Calculated properties

Within r²SCAN+U shifted to the HSE06 gap, B4 La1 Mo3 O12 in R32, no. 155 is found to have an ordinary refractive index at 589 nm of 2.01 and a n<sub>c</sub>(589 nm) of 1.93.

Within DFT-r2SCAN, Ag2 Al4 La1 in Cmmm, no. 65 is found to have a calculated E<sub>gap</sub> of 0.00 eV.

Within r²SCAN+rVV10, La5AlSe4 in I4/m is found to have an Al-site V<sub>zz</sub> of 0.97 ×10²¹ V/m², a quadrupole asymmetry parameter for aluminum of 0.00, an unsigned quadrupole coupling constant (QCC) of Al of 3.45 MHz, a position of the highest-frequency peak in the aluminum NQR spectrum of 1.04 MHz, a Se-site V<sub>zz</sub> of 1.64 ×10²¹ V/m² and a quadrupole asymmetry parameter for selenium of 0.53.

Within DFT-r2SCAN, Au1 Ca2 Ga5 in Cmcm, no. 63 is found to have a λ<sub>dip</sub> (reflectance) of 480 nm and a minimum reflectance of the dip of 59 %.

F1 In1 O4 Se1 in C2/m, no. 12 was studied in DFT-r2SCAN, where its electron DOS mass m<sub>de</sub> equals 0.48 m_0, its N<sub>c</sub> at 300 K equals 8.2e+18 cm^-3, its energy distance from the lowest conduction band to the next equals 1.57 eV, its effective hole mass equals 4.9 m_0, its hole DOS mass m<sub>dh</sub> equals 9.3 m_0 and its effective density of states in the valence band at 300 K equals 7.1e+20 cm^-3.

Within DFT-r2SCAN, Al1 Cr1 Ir1 Ru1 in F-43m, no. 216 is found to have a magnitude of the Cr spin magnetic moment with spin-orbit coupling of 2.30 μB.

Ag1 Al3 Ba2 Zn4 in P-4m2, no. 115 was studied in DFT-r2SCAN, where its number of 5p electrons per barium atom in filled states equals 6.0, its band center ε_5p − E<sub>F</sub> of occupied Ba states equals -13.37 eV, its number of 4d electrons per silver atom in filled states equals 9.9, its band center ε_4d − E<sub>F</sub> of occupied Ag states equals -5.03 eV, its number of 3d electrons per zinc atom in filled states equals 10 and its band center ε_3d − E<sub>F</sub> of occupied Zn states equals -7.32 eV.

Ir1 La3 Pd1 in C2/m, no. 12 was studied in DFT-r2SCAN, where its volume equals 31.1 A^3/atom.

Within r²SCAN+rVV10, Bi2 La1 Zn1 in I4/mmm, no. 139 is found to have a band center ε_6s − E<sub>F</sub> of occupied Bi states of -11.40 eV, a number of 6p electrons per bismuth atom in filled states of 3.6 and a band center ε_6p − E<sub>F</sub> of occupied Bi states of -3.03 eV.

Pt9 Ti1 V2 in P4/mmm, no. 123 was studied in DFT-r2SCAN, where its ω<sub>p</sub> equals 3.37 eV, its root-mean-square Fermi velocity equals 3.17 ×10⁵ m/s, its ρ<sub>0λ</sub> product equals 15.8 ×10⁻¹⁶ Ω m², its minimum plasma frequency equals 2.81 eV, its ħω_p (max) equals 3.61 eV and its resistivity–mean free path product along the best axis equals 13.9 ×10⁻¹⁶ Ω m².

Within DFT-r2SCAN, V2RhC in P63/mmc is found to have an unscreened free-carrier plasma energy ħω_p of 4.52 eV, a lowest principal unscreened plasma frequency of 3.92 eV, a lowest plasmon energy of 11.85 eV, a negative of the ratio of the real to the imaginary part of the permittivity at 633 nm of 0.28, an absorptance averaged over the solar spectrum in the opaque limit of 33 % and a luminous transmittance of a 10 nm thick film of 14 %.

Ag1 Cu6 Ga1 in P-6m2, no. 187 was studied in DFT-r2SCAN, where its ΔE<sub>f</sub> equals -0.01 eV atom⁻¹.

Al1 Au6 Pd1 in Amm2, no. 38 was studied in DFT-r2SCAN, where its electronic density of states N(E<sub>F</sub>) with SO coupling equals 0.29 per eV per atom.

CuAlTeSe in I212121 was studied in DFT-r2SCAN, where its m*<sub>h</sub>,∥c equals 0.75 m_0, its hole effective mass along [010] equals 0.80 m_0 and its hole effective mass along [100] equals 0.86 m_0.

C<sub>7</sub>H<sub>3</sub>Cl<sub>2</sub>NO<sub>4</sub> in P-1, no. 2 was studied in r²SCAN+rVV10, where its effective mass of holes at 16° to the a-axis equals 1.5 m_0, its hole effective mass at 16° from the normal to the ab plane equals 2.7 m_0 and its hole effective mass at 6° from the normal to the ac plane equals 19 m_0.

Fe1 Hf1 O6 Sr2 in Fm-3m, no. 225 was studied in r²SCAN+U, where its Sr-site V<sub>zz</sub> equals 0.00 ×10²¹ V/m², its O-site V<sub>zz</sub> equals 6.04 ×10²¹ V/m², its quadrupole asymmetry parameter for oxygen equals 0.01, its unsigned quadrupole coupling constant (QCC) of O equals 3.74 MHz and its position of the highest-frequency peak in the oxygen NQR spectrum equals 1.12 MHz.